Computed values

Sc on Hf's site near the interface of amorphous HfO2 on amorphous SiO2, 0.0 Å into the amorphous HfO2 from interface 2, at a site bonded to 7 O
functional: TASK
remark: one site in one model; one charge is only metastable; the glass itself may hold the carrier; involves a charge at which the stack's own anions bond to each other; the same calculation in HSE06 missed its lab check
ε(+1/0) − E_VBM, a-HfO2: -0.16 eV
ε(+1/-1) − E_VBM, a-HfO2: -0.17 eV